Computed values

amorphous phase of In-Ga-Zn-O with 4:1:1 cation stoichiometry, Ga atom (bonded to 4 O; 2.83 Å from the defect) at interstitial H (charge +1; as a hydroxyl; nearest metals In at 2.5 Å, In at 2.6 Å, In at 2.6 Å, In at 2.7 Å and Ga at 2.8 Å) by LAK on r2SCAN geometries (remark: such values missed their lab check; a learned potential made the glass) => quadrupole coupling C_Q of ⁷¹Ga -7.5 MHz
amorphous form of InGaZnO4, Ga atom (bonded to 4 O; to 5 O without the defect; 3.47 Å from the defect) at an O vacancy holding one H (charge -1; as H on metal; the missing O was bonded to 3 In and 1 Zn; nearest metals In at 2.1 Å, In at 2.1 Å, In at 2.4 Å, Zn at 2.4 Å and Zn at 3.0 Å) by HSE06 on r2SCAN geometries (remark: such values missed their lab check; a learned potential made the glass; it may ionize in a larger cell; metals trap two of the electrons, and in HSE06 such forms are almost never as stable as charge +1) => quadrupole coupling C_Q of ⁷¹Ga -25.3 MHz
amorphous In-Ga oxide (In:Ga = 1:2), Ga atom (bonded to 6 O; to 5 O without the defect; 3.01 Å from the defect) at an O vacancy holding one H (charge +1; as H on metal; the missing O was bonded to 1 In and 2 Ga; nearest metals Ga at 1.8 Å, Ga at 1.9 Å, In at 2.1 Å, Ga at 3.0 Å and Ga at 3.3 Å) by HSE06 on r2SCAN geometries (remark: such values missed their lab check; a learned potential made the glass) => quadrupole coupling C_Q of ⁷¹Ga 19.8 MHz
amorphous phase of In-Ga-Zn-O with 5:1:3 cation stoichiometry, Ga atom (bonded to 4 O at 1.86 to 1.89 Å), defect-free, quenched sample 6 by LAK on r2SCAN geometries (remark: such values missed their lab check; a learned potential made the glass) => quadrupole coupling C_Q of ⁷¹Ga -8.9 MHz
amorphous Ga-Zn-O with Ga:Zn = 2:1, Ga atom (bonded to 4 O; 3.57 Å from the defect) at an O vacancy holding two H (charge +2; as one H on metal and a hydroxyl; the missing O was bonded to 2 Ga and 2 Zn; nearest metals Ga at 1.7 Å, Ga at 2.3 Å, Zn at 2.4 Å, Zn at 2.5 Å and Ga at 3.5 Å) by LAK on r2SCAN geometries (remark: such values missed their lab check; a learned potential made the glass) => quadrupole coupling C_Q of ⁷¹Ga -19.5 MHz
amorphous form of Ga2O3, Ga atom (with a share of the trapped electrons; neighbours O at 1.95, 1.97, 1.99 and 2.04 Å; nearest metal Ga at 2.44 Å; 2.59 Å from the defect) at interstitial H (charge -1; as a hydroxyl; nearest metals Ga at 2.4 Å, Ga at 2.6 Å, Ga at 3.0 Å, Ga at 3.4 Å and Ga at 3.4 Å) by LAK on r2SCAN geometries (remark: such values missed their lab check; a learned potential made the glass; metals trap two of the electrons; includes a lasting rearrangement of the glass) => quadrupole coupling C_Q of ⁷¹Ga -28.9 MHz, field-gradient asymmetry η 0.60
amorphous Ga-Zn-O with Ga:Zn = 1:5, Ga atom (with a share of the trapped electrons; neighbours O at 1.86, 1.87 and 1.88 Å; nearest metal Ga at 2.51 Å; 1.58 Å from the defect) at an O vacancy (charge 0; the missing O was bonded to 2 Ga and 1 Zn; nearest metals Ga at 1.6 Å, Ga at 1.8 Å, Zn at 2.5 Å, Zn at 3.0 Å and Zn at 3.4 Å) by HSE06 on r2SCAN geometries (remark: such values missed their lab check; a learned potential made the glass) => quadrupole coupling C_Q of ⁷¹Ga -12.1 MHz, field-gradient asymmetry η 0.23
amorphous Ga-Zn oxide (Ga:Zn = 1:1), Ga atom (bonded to 4 O; 2.69 Å from the defect) at interstitial H (charge -1; as H on metal; nearest metals Zn at 1.6 Å, Zn at 1.6 Å, Ga at 2.7 Å, Ga at 3.0 Å and Ga at 3.4 Å) by DFT (r2SCAN) (remark: such values missed their lab check; a learned potential made the glass; usually not the lowest form at this charge; includes a lasting rearrangement of the glass) => quadrupole coupling C_Q of ⁷¹Ga 13.1 MHz, field-gradient asymmetry η 0.89
amorphous In-Ga-O with In:Ga = 1:5, Ga atom (bonded to 4 O; 3.99 Å from the defect) at an O vacancy (charge 0; the missing O was bonded to 3 Ga; nearest metals Ga at 1.5 Å, Ga at 1.8 Å, Ga at 2.4 Å, Ga at 2.9 Å and In at 3.6 Å) by HSE06 on r2SCAN geometries (remark: such values missed their lab check; a learned potential made the glass) => quadrupole coupling C_Q of ⁷¹Ga 12.5 MHz
amorphous Ga-Zn-O with Ga:Zn = 5:1, Ga atom (neighbours O at 1.78, 1.79 and 1.83 Å; H at 1.70 Å; nearest metal Ga at 2.90 Å; 1.7 Å from the defect) at an O vacancy holding one H (charge +1; as H on metal; the missing O was bonded to 2 Ga and 1 Zn; nearest metals Ga at 2.0 Å, Ga at 2.0 Å, Zn at 2.6 Å, Ga at 3.1 Å and Ga at 3.3 Å) by DFT (r2SCAN) (remark: such values missed their lab check; a learned potential made the glass) => quadrupole coupling C_Q of ⁷¹Ga 23.7 MHz, field-gradient asymmetry η 0.19
amorphous Ga-Zn-O with Ga:Zn = 1:2, Ga atom (bonded to 4 O at 1.81 to 1.89 Å) (the higher in coupling of 2 such), defect-free, quenched sample 4 by LAK on r2SCAN geometries (remark: such values missed their lab check; a learned potential made the glass) => quadrupole coupling C_Q of ⁷¹Ga 15.3 MHz
amorphous In-Ga-Zn oxide (In:Ga:Zn = 1:3:6), Ga atom (bonded to 4 O; 2.48 Å from the defect) at interstitial H (charge -1; as a hydroxyl; nearest metals Zn at 2.5 Å, Ga at 2.5 Å, Zn at 2.5 Å, Ga at 2.7 Å and Zn at 3.0 Å) by LAK on r2SCAN geometries (remark: such values missed their lab check; a learned potential made the glass; metals trap two of the electrons, and in HSE06 such forms are almost never as stable as charge +1; includes a lasting rearrangement of the glass) => quadrupole coupling C_Q of ⁷¹Ga 17.2 MHz
amorphous phase of In-Ga-Zn-O with 4:2:3 cation stoichiometry, Ga atom (with a share of the trapped electrons; neighbours O at 1.90, 1.93 and 2.04 Å; nearest metal Zn at 2.60 Å; 1.69 Å from the defect) at an O vacancy (charge 0; the missing O was bonded to 1 In, 1 Ga and 1 Zn; nearest metals Ga at 1.7 Å, Zn at 1.9 Å, In at 2.4 Å, Zn at 3.0 Å and Zn at 3.5 Å) by DFT (r2SCAN) (remark: such values missed their lab check; a learned potential made the glass; the sign means little, as η is near 1) => quadrupole coupling C_Q of ⁷¹Ga -25.3 MHz, field-gradient asymmetry η 0.98
amorphous In-Ga-Zn oxide (In:Ga:Zn = 1:4:1), Ga atom (bonded to 4 O at 1.81 to 1.87 Å) (the 3rd highest in coupling of 3 such), defect-free, quenched sample 6 by LAK on r2SCAN geometries (remark: such values missed their lab check; a learned potential made the glass) => quadrupole coupling C_Q of ⁷¹Ga -12.3 MHz
amorphous phase of In-Ga-Zn-O with 1:1:2 cation stoichiometry, Ga atom (bonded to 4 O; 3.75 Å from the defect) at an O vacancy holding one H (charge +1; as H on metal; the missing O was bonded to 2 Ga and 1 Zn; nearest metals Ga at 1.7 Å, Zn at 2.1 Å, Ga at 2.4 Å, Zn at 3.5 Å and Zn at 3.6 Å) by LAK on r2SCAN geometries (remark: such values missed their lab check; a learned potential made the glass) => quadrupole coupling C_Q of ⁷¹Ga -9.4 MHz
amorphous phase of In-Ga-Zn-O with 1:2:1 cation stoichiometry, Ga atom (bonded to 4 O; 3.23 Å from the defect) at an O vacancy holding one H (charge +1; as H on metal; the missing O was bonded to 1 In, 1 Ga and 1 Zn; nearest metals Zn at 2.0 Å, Ga at 2.0 Å, In at 2.9 Å, Ga at 3.1 Å and Ga at 3.2 Å) by DFT (r2SCAN) (remark: such values missed their lab check; a learned potential made the glass) => quadrupole coupling C_Q of ⁷¹Ga 14.0 MHz, field-gradient asymmetry η 0.82